Simulation summary

formula	system	method	remark	quadrupole coupling C_Q of ¹⁷O [MHz]	field-gradient asymmetry η
am-InGaZnO4	O atom (bonded to 1 In, 1 Ga and 1 Zn; 2.65 Å from the defect) at an O vacancy holding two H (charge 0; as two H on metals; the missing O was bonded to 2 Ga and 1 Zn; nearest metals Ga at 1.9 Å, Zn at 2.1 Å, Ga at 2.5 Å, Ga at 3.1 Å and Zn at 3.4 Å)	DFT-r2SCAN	such values missed their lab check; a learned potential made the glass	4.88	0.15